First-principles data

compound	symmetry	theory	bulk modulus [GPa]	lab value
Ba8Rh2F	C2/m	r²SCAN+rVV10	10	-
ErRhGa	Pnma	r²SCAN	124	-
MgZr2Ag	P4mm	r²SCAN	78	-
PtAu5Zn6	Immm	r²SCAN	140	-
Y2NiPtO6	P21/c	r²SCAN+U	190	-
Sr3Fe2RhO9	P4/mmm	r²SCAN+U	163	-
Y6In5Al	Cmmm	r²SCAN	62	-
Na3B7O12	P-1	r²SCAN	40	-
Zr4Co7Ga6	Im-3m	r²SCAN	138	-
V3WAl2C2	P3m1	r²SCAN	196	-
Ni2RuZn	P4/mmm	r²SCAN	206	-
Sr2InRuO6	C2/m	r²SCAN	160	-
Nd2PdGa12	P4/nbm	r²SCAN	80	-
zinc monoarsenide (ZnAs)	P-1	r²SCAN	58	-
HfMn6GaGe5	P6mm	r²SCAN	144	-
UN2	Fm-3m	r²SCAN	270	-
CaAg	Cmcm	r²SCAN	38	-
cubic cesium perchlorate	-	r²SCAN	14	CsClO4 (Pnma): bulk modulus 15 GPa
YZrCu4	P4/mmm	r²SCAN	110	-
Cu4Au3	Immm	r²SCAN	159	-
calcium strontium orthosilicate (SrCaSiO4)	P21/m	r²SCAN	75	-
SrIr4In2Ge4	I-42m	r²SCAN	145	-
LaNi6Zn6	Immm	r²SCAN	132	-
YPd3Si	P4mm	r²SCAN	137	-
Fe4OF6	C2/c	r²SCAN+U	117	-
Zr6InGa	P4/mmm	r²SCAN	102	-
V4AlC2P	P-6m2	r²SCAN	202	-
Na3GdBr6	P21/c	r²SCAN+rVV10	21	-
Ba4Co3NbO12	P1	r²SCAN+U	132	-
C5H9N2O8Tm	C2221	r²SCAN+rVV10	49	-
Mn2FeZnC	P4/mmm	r²SCAN	134	-
Ca3Ni4Ga4	I-43m	r²SCAN	87	-